Crystal, Space group, System, Theory, Remark, Result
Sn2La4O, "P21/m, no. 11", "neutral missing lanthanum atom (14-fold site), pure-element reservoirs, 28-atom supercell", r2SCAN, -, E_f 2.33 eV
AlZnCuPd, -, "(110)-oriented slab, thickness ~11 Å, Sn replacing the outermost Al atoms", PBEsol, -, mean nearest-neighbour (NN) spacing 2.537 Å; thickness between the outermost atoms 9.283 Å; first-neighbor distance from a substitutional site to the film's host atoms 2.662 Å
VCs2F4(001), "I4/mmm, no. 139", thickness t = 7.3 Å, HSE06, not the ground state, mean nearest-neighbour (NN) spacing 2.369 Å; slab thickness between the outermost nuclei 4.412 Å; minimum atomic pair distance r_min 2.073 Å
Sn3Ge7Si6, R3m, "neutral Ge interstitial, 48-atom cell, from the pure elements", MACE-MPA-0 (machine-learned potential), -, E_f 2.29 eV
Ga2S2Se, "I41md, no. 109", "neutral missing gallium atom, supercell of 40 atoms", LDA, -, calculated HOMO-LUMO gap 0.394 eV
BiAgMg, "P4/nmm, no. 129", -, MACE-MPA-0 (machine-learned potential), -, V/N 23.9 Å³ per atom
SnLaSe(100), "I4/mmm, no. 139", thickness t = 4.2 Å, LDA, -, density of states within about 0.2 eV of the Fermi energy 0.771 states/eV per atom
ZnSc6Sb2, "P-62m, no. 189", -, r2SCAN, -, E_f -0.67 eV/atom